First-principles data

| Formula | Space group | Case | Functional | Remark | Electron-phonon coupling strength λ | 300 K electron mean free path [nm] | expt. |
|---|---|---|---|---|---|---|---|
| La2Al3Sn | Pmm2 | - | GGA-PBEsol | - | 0.375 | 5.761 | - |
| AuPd3 | Pmm2 | - | GGA-PBEsol | - | 0.390 | 5.462 | - |
| WC-type niobium nitride | - | [11-20]–[1-100] shear strain: +1.5% | GGA-PBEsol | doubtful | 0.101 | 20.86 | unstrained NbN (phase not stated): electron–phonon coupling constant 0.95 (femtosecond pump-probe reflectivity) |
| LaCuGa | C2/m | - | r²SCAN | - | 0.594 | 3.321 | - |
| MgRuNiAl | F-43m | - | r²SCAN | - | 0.124 | 24.53 | - |
| NbZrTi2N4 | Pmm2 | on the lattice of HfZrTi2N4 | r²SCAN | - | 0.586 | 3.791 | - |
| LaCaNiCu | Amm2 | - | r²SCAN | - | 0.618 | 3.655 | - |
| ZnGe | C2/m | - | r²SCAN | doubtful: it relaxed to a cell whose proportions differ from the given one's by over 8% | 0.432 | 11.12 | - |